DFT results

Crystal, Space group, System, experiment, Method, Remark, Result
SmCo4B4, P42/n, -, -, r²SCAN, -, shear modulus of elasticity 119 GPa; modulus of elasticity 301 GPa
Ca2TiReO6, P21/c, -, -, HSE06, -, calculated electronic band gap 1.40 eV
CaCu2O3, Pmmn, -, -, r2SCAN+U, -, theoretical density 4.93 g/cm^3; E_hull (compound itself excluded from the hull) 30 meV/atom
CsScGeI6, F-43m, -, -, HSE06, -, calculated direct band gap 2.73 eV; calculated band gap with SOC 2.36 eV
Ca5Bi3, P63/mcm, -, -, r2SCAN+rVV10, the magnetic order is undecided, net spin moment 0.12 μB/atom
Ca2C, Fm-3m, -, -, r²SCAN, -, net spin moment 0.00 μB/atom
Mo2CoB2, P4/mbm, -, -, r²SCAN, -, calculated electronic band gap 0.00 eV
CuAu5Se3, P1, -, -, r2SCAN+rVV10, -, formation energy per atom -0.06 eV/atom
FePt2Cr2Te4, P3m1, -, -, r²SCAN, -, theoretical density 7.90 g/cm^3; E_hull (compound itself excluded from the hull) 152 meV/atom; crystal binding energy relative to isolated atoms 3.84 eV/atom; total density of states (TDOS) at EF 0.28 per eV per atom
Ir5Bi, C2/m, -, -, r²SCAN, -, V/N 17.8 Å³/atom
LiSi2N3, Pbcn, (110) surface, -, r²SCAN, -, ionization energy 5.48 eV
Mn2Pd, Cmcm, -, -, r²SCAN, -, formation energy per atom -0.34 eV/atom
BeMnF6, P21/m, -, -, r²SCAN, -, net spin moment 0.00 μB/atom
cotunnite-type ZrO2, Pnma, (010) surface, "ZrO2 (monoclinic, P21/c): mean surface energy 1.9 J/m² (surface enthalpy, derived from calorimetric data)", r²SCAN, -, E_surf 1.41 J m-2
MgMn2O4, I41/amd, -, -, r2SCAN+U, -, shear modulus of elasticity 61 GPa; modulus of elasticity 162 GPa
2H-stannic sulfide, -, -, -, r2SCAN+rVV10, -, exfoliation energy per unit area 16.1 meV/Å^2; depth of the highest occupied state below the vacuum level in an isolated layer 7.11 eV; 2D magnetization M2D of a freestanding layer 0 μB per nm²; calculated minimum vertical gap of the isolated monolayer minus its band gap 0.26 eV; calculated band gap increase from bulk to freestanding monolayer 0.22 eV
TiWS4, P3m1, spin polarization neglected, -, r2SCAN+rVV10, -, theoretical density 5.31 g/cm^3; crystal binding energy relative to isolated atoms 5.44 eV/atom; total density of states (TDOS) at EF 0.157 per eV per atom
CaMgTe2, R-3m, -, -, r²SCAN, -, net spin moment 0.00 μB/atom
CuHgO2, P21/c, -, -, r2SCAN+U, -, V/N 13.0 Å³/atom
Sr2MgRhO6, I4/m, -, -, HSE06, -, "maximum on-site magnetic moment 1.33 Bohr magnetons; net magnetization 0.00 T; lowest energy among non-FM spin configurations, referenced to FM -35 meV per magnetic atom"
pyrochlore cadmium pyroantimonate, -, "(110) surface, against: water", -, r²SCAN, -, semilocal ionisation potential IP = E_vac − EV 7.02 eV; χ (semilocal DFT) 5.74 eV
ScCrS3, P6322, -, -, r²SCAN, -, compression modulus 91 GPa
Sn3O5Te, P21, -, -, r2SCAN+rVV10, -, formation energy per atom -1.61 eV/atom
LiMnMoO4F, Cc, -, -, r²SCAN, -, V/N 13.7 Å³/atom